First-principles data

Within harmonic transition-state theory on r²SCAN+rVV10//rev-vdW-DF2, loss of one H atom from adsorbed CH2C to the surface, forming CHC* and H*, on Si-terminated NiSi2(111) (remark: the same calculation in rev-vdW-DF2 missed its lab check on barriers) is found to have a decadic logarithm of the forward rate coefficient in s⁻¹ at 200 °C of 0.4, a decadic logarithm of the forward rate coefficient in s⁻¹ at 300 °C of 2.9, a decadic logarithm of the forward rate coefficient in s⁻¹ at 400 °C of 4.6 and a 300 °C reverse rate constant per site at unit coverages, log10(k/s⁻¹) of 6.3.
Within harmonic transition-state theory on r²SCAN+rVV10//rev-vdW-DF2, *NH3 → *NH2 + *H on CO*-precovered Mo(110), 12.5 CO* nm⁻² (simulation cell of 1.12 nm² in the surface plane) (remark: the same calculation in rev-vdW-DF2 missed its lab check on clean surfaces' barriers) is found to have a decadic logarithm of the forward rate coefficient in s⁻¹ at 200 °C of 2.3, a decadic logarithm of the forward rate coefficient in s⁻¹ at 300 °C of 4.1 and a decadic logarithm of the forward rate coefficient in s⁻¹ at 400 °C of 5.4.
Within harmonic transition-state theory on optB88-vdW//rev-vdW-DF2, the reaction Ru(PhEt)(chd)* → Ru(chd)* + PhEt* on Ru(10-11) (PhEt: ethylbenzene, chd: 1,3-cyclohexadiene) (remark: the same calculation in rev-vdW-DF2 missed its lab check on barriers; the path may rise further; only an estimate, as no saddle converged) is found to have a decadic logarithm of the forward rate coefficient in s⁻¹ at 200 °C of 5.4, a decadic logarithm of the forward rate coefficient in s⁻¹ at 300 °C of 6.7, a decadic logarithm of the forward rate coefficient in s⁻¹ at 400 °C of 7.7, a 300 °C reverse rate constant per site at unit coverages, log10(k/s⁻¹) of -20.3 and a base-10 logarithm of the reactive sticking coefficient at 300 °C of 0.0.
surface decomposition of CH3NH2* to CH3NH* + H* on the Si termination of tetragonal-phase WSi2(112) was studied in harmonic transition-state theory on RPBE//rev-vdW-DF2, where its decadic logarithm of the forward rate coefficient in s⁻¹ at 200 °C equals 4.3, its decadic logarithm of the forward rate coefficient in s⁻¹ at 300 °C equals 5.8, its decadic logarithm of the forward rate coefficient in s⁻¹ at 400 °C equals 6.8, its 300 °C reverse rate constant per site at unit coverages, log10(k/s⁻¹) equals -1.3 and its base-10 logarithm of the reactive sticking coefficient at 300 °C equals -5.1.
Within harmonic transition-state theory on RPBE//rev-vdW-DF2, the reaction Al(Me-amd)* → Al* + Me-amd* on Ir(111) (Me-amd: N,N'-dimethylacetamidinate) is found to have a decadic logarithm of the forward rate coefficient in s⁻¹ at 200 °C of -8.1, a decadic logarithm of the forward rate coefficient in s⁻¹ at 300 °C of -5.0, a decadic logarithm of the forward rate coefficient in s⁻¹ at 400 °C of -2.8 and a 300 °C reverse rate constant per site at unit coverages, log10(k/s⁻¹) of 8.7.
Within harmonic transition-state theory on rev-vdW-DF2, the reaction Ni(tmeda)Cl2* + Si* → Ni(tmeda)Cl* + SiCl* on Ni-terminated δ-Ni2Si(100) (axes b < a < c) (tmeda: tetramethylethylenediamine) (remark: this method missed its lab check on barriers; the surface itself rearranges) is found to have a log10 of the forward rate constant in s⁻¹ at 200 °C, per site at unit coverages of 5.1, a log10 of the forward rate constant in s⁻¹ at 300 °C, per site at unit coverages of 6.6, a log10 of the forward rate constant in s⁻¹ at 400 °C, per site at unit coverages of 7.6 and a 300 °C reverse rate constant per site at unit coverages, log10(k/s⁻¹) of -4.7.
the dissociation of adsorbed CH3C(CH2)OH into adsorbed CH3C(CH)OH and H on the Co/Si-terminated CoSi2(110) surface was studied in harmonic transition-state theory on r²SCAN+rVV10//rev-vdW-DF2 (remark: the same calculation in rev-vdW-DF2 missed its lab check on barriers), where its decadic logarithm of the forward rate coefficient in s⁻¹ at 200 °C equals 6.0, its decadic logarithm of the forward rate coefficient in s⁻¹ at 300 °C equals 7.5, its decadic logarithm of the forward rate coefficient in s⁻¹ at 400 °C equals 8.5, its 300 °C reverse rate constant per site at unit coverages, log10(k/s⁻¹) equals 6.0 and its base-10 logarithm of the reactive sticking coefficient at 300 °C equals 0.0.
the dissociation of adsorbed PH2 into adsorbed PH and H on the Al/Ir-terminated IrAl(110) surface was studied in harmonic transition-state theory on r²SCAN+rVV10//rev-vdW-DF2 (remark: the same calculation in rev-vdW-DF2 missed its lab check on barriers; the saddle is mainly another motion than the bond's breaking), where its decadic logarithm of the forward rate coefficient in s⁻¹ at 200 °C equals 5.4, its decadic logarithm of the forward rate coefficient in s⁻¹ at 300 °C equals 6.8, its decadic logarithm of the forward rate coefficient in s⁻¹ at 400 °C equals 7.8 and its 300 °C reverse rate constant per site at unit coverages, log10(k/s⁻¹) equals 5.2.